amorphous InGaZnO4 of low density (4.75 g/cm³), Ga atom (neighbours O at 1.83, 1.88 and 1.93 Å; H at 1.53 Å; nearest metal In at 2.99 Å; 1.53 Å from the defect) at an O vacancy holding two H (charge 0; as two H on metals; the missing O was bonded to 1 In, 1 Ga and 1 Zn; nearest metals Ga at 2.0 Å, Zn at 2.2 Å, In at 2.2 Å, Ga at 3.0 Å and Zn at 3.7 Å) | LAK ΔSCF on r²SCAN geometries (remark: not checked against measurements; a learned potential made the glass) | core-level Ga 2p binding-energy shift (relative to its element's mean in the defect-free film) -0.12 eV